Computed values

Formula; Symmetry; Case; Method; Remark; Result
cubic AsGa; -; Cl replacing As (Cl_As), charge +1, spin 1/2, about C3v symmetry; PBEsol on HSE06 geometries; this charge is never the stable one; "net spin on all the As atoms 0.33 electrons; net spin on all the Cl atoms 0.07 electrons; net spin on all the Ga atoms 0.60 electrons"
quartz (O₂Si); #154; As replacing Si next to a vacancy on the Si sublattice (As_Si–V_Si), charge 0, spin 1/2, about C1 symmetry; PBEsol on HSE06 geometries; -; "net spin on all the As atoms 0.00 electrons; net spin on all the O atoms 0.99 electrons; net spin on all the Si atoms 0.01 electrons"
4H-CSi; -; As replacing Si next to a vacancy on the C sublattice (As_Si–V_C), 4H polytype, charge +2, spin 1/2, on the hexagonal site of C and the hexagonal site of Si, about C3v symmetry; hybrid DFT (HSE06); -; "net spin on all the As atoms 0.23 electrons; net spin on all the C atoms 0.31 electrons; net spin on all the Si atoms 0.46 electrons"